Computed values

| Compound | Space group | System | Functional | Remark | Result |
|---|---|---|---|---|---|
| ZnSr2O2Cl2 | C2/m | - | r²SCAN+rVV10 | - | calculated minimum direct band gap 4.706 eV |
| ZrBi3CuNa2S8 | C2/m | - | GGA-PBEsol | - | volume 22.7 Å³ per atom |
| Pt2CoTi2Si4 | P-3m1 | - | LDA | - | volume 15.1 Å³ per atom |
| MoHfSi3C5 | P3m1 | - | r²SCAN+rVV10 | doubtful: the average over energy may be far from the value at the Fermi level itself, and can even change the other way | electronic DOS in a window of about ±0.2 eV centered on the Fermi energy 0.348 states/eV per atom |
| CaH2F4 | Fddd | - | EV93 | - | harmonic average of the effective mass of holes over crystal directions 4.459 mₑ |
| AlIn2As2Sb | P-3m1 | under biaxial strain of -1.5% in the (0001) plane | HSE06 | - | calculated energy band gap 0.00 eV |
| BeHg4S5 | P3m1 | - | r²SCAN | - | ρ 6.804 g/cm3; mean nearest-neighbour (NN) spacing 2.408 Å; lattice parameter along the a axis 4.015 Å; lattice constant c 33.97 Å; ⟨dNN⟩ (Be site, 4-fold coordination) 2.312 Å |
| C50H48N6O2 | P-1 | - | LDA | doubtful | harmonic average of the effective mass of holes over crystal directions 6.301 mₑ |
| Pd5Ag2As | I4/mmm | - | GGA-PBEsol | - | ΔEf -0.15 eV atom⁻¹ |
| NiNbTa | Fmmm | - | GGA-PBEsol | - | ΔEf -0.22 eV atom⁻¹ |
| Sn4AlMg3 | Pmmm | - | BEEF-vdW | - | volume 24.0 Å³ per atom |
| Sn2GaAu2 | Cmc21 | - | MACE-MPA-0 (machine-learned potential) | - | isotropic shear modulus μ (Hill approximation) 13.05 GPa; Young's modulus E in the Hill approximation 36.17 GPa; ν (Hill average) 0.386; polycrystalline longitudinal elastic wave velocity vl 2.752 km s⁻¹; transverse acoustic velocity vT in polycrystalline form 1.188 km s⁻¹; Debye temperature from elastic constants 136.3 K |
| carbon ditelluride | R-3m | - | SevenNet-0+D3(BJ) (machine-learned potential) | doubtful: it relaxed to a cell whose proportions differ from the given one's by over 8% | isotropic shear modulus μ (Hill approximation) 7.32 GPa; Young's modulus E in the Hill approximation 19.67 GPa; elastic tensor component C11 17.17 GPa; elastic tensor component C12 10.51 GPa; elastic tensor component C13 8.23 GPa; elastic tensor component C33 167.2 GPa |
| Al2Ga3P4As | R3m | - | r²SCANh | - | calculated energy band gap 2.25 eV |
| Al6PdCa | P4/mmm | - | PET-OMAD-S (machine-learned potential) | without LO-TO splitting | top zone-centre optical mode 398 cm-1 |
| In2S2Te | Immm | - | HSE06 | - | calculated energy band gap 0.00 eV |